First-principles data

Within RS-DDH, TiGeO4 (Cmmm, orthorhombic) is found to have a calculated energy band gap of 3.11 eV.
Within DFT-HSE06, Ir4Ni (R-3m, rhombohedral) (biaxial ε_∥ = -3%, (0001) plane) is found to have an average DOS within approximately ±0.2 eV of the Fermi level of 0.714 states/eV per atom, a strain energy E_s of 67.39 meV atom⁻¹ and a mean in-plane normal stress in the tension-positive convention of -29.10 GPa.
Within r2SCAN+D3(BJ), BeCdSeTe (Pmm2, orthorhombic) (+1.5% (100) biaxial strain, out-of-plane dimension fixed) is found to have a strain energy E_s of 4.825 meV atom⁻¹ and a mean in-plane normal stress in the tension-positive convention of 1.993 GPa.
Au2AgIn (P4/mmm, tetragonal) was studied in PET-OMAD-S (machine-learned potential), where its enthalpy of formation equals -0.11 eV/atom.
Within r2SCAN+SOC, TiNbAlC (P-3m1, trigonal) is found to have an atomic volume of 14.2 Å3/atom.
Within DFT-HSE06, KCuSe (Cmcm) is found to have a calculated energy band gap of 2.64 eV.
Within DFT-HSE06, TiVNb2O8 (Immm, orthorhombic) is found to have a polycrystalline transverse sound velocity of 4.593 km s⁻¹ and a Debye temperature from elastic constants of 687.2 K.
Within DFT-PBEsol, ordered ZnSe0.125Te0.875 (P-4m2, tetragonal) (remark: doubtful: two programs disagree under PBEsol) is found to have a mean high-frequency relative permittivity of 8.937 and a long-wavelength refractive index n_∞ averaged over polarisation directions of 2.989.
Within vdW-DF-cx, CuHg2GaSe3S (P1, triclinic) is found to have an E_mix (ref. CuHg2GaSe4 and CuHg2GaS4, both I-4) of 0.762 meV atom⁻¹.
Within DFT-PBEsol, MnFe2Si (Fm-3m) (-1.6% biaxial strain in the (110) plane) is found to have a magnetic moment of 0.75 μ_B/atom. Experiment gives unstrained MnFe2Si (L21, Fm-3m) a saturation moment per atom of 0.44 μB (spontaneous magnetisation at 4.2 or 5 K).
Within DFT-PBEsol, In5GaP6 (P31m) (remark: doubtful) is found to have a mean high-frequency relative permittivity of 10.87, a directionally averaged lattice thermal conductivity κ_L at room temperature of 36.12 W/(m K), a κ_L perpendicular to c at room temperature of 35.97 W/(m K), a lattice thermal conductivity κ_L along c at room temperature of 36.43 W/(m K), a lattice thermal conductivity (κ_xx + κ_yy + κ_zz)/3 at room temperature with one isotope per element of 36.48 W/(m K) and a long-wavelength refractive index n_∞ averaged over polarisation directions of 3.297.
Within DFT-PBEsol, LaCuSnS3 (P21/m) is found to have an ε(0) of 24.7.
Within DFT-PBEsol, hafnium germanate (I41/amd, tetragonal) (remark: without LO-TO splitting) is found to have a top zone-centre optical mode of 897 cm⁻¹.
Within MACE-MPA-0 (machine-learned potential), CuAu2AsTe4 (I-42m) is found to have a C44 of 7.59 GPa, a Poisson's ratio (Voigt–Reuss–Hill average) of 0.447, an isotropic aggregate V_P of 2.597 km s⁻¹, a polycrystalline transverse sound velocity of 0.806 km s⁻¹ and a Debye temperature from elastic constants of 87.60 K.
HfZrTiS6 (P3m1, trigonal) (uniaxial strain ∥ [11-20]: +0.75%) was studied in HSE06+D3(BJ) (remark: doubtful), where its atomic volume equals 20.3 Å3/atom.
Within r2SCAN+SOC, AuGaS2 (I-42d, tetragonal) (remark: doubtful: the gap is so narrow that the bands may be inverted) is found to have an orientationally averaged effective hole mass (harmonic average) of 0.149 m_e.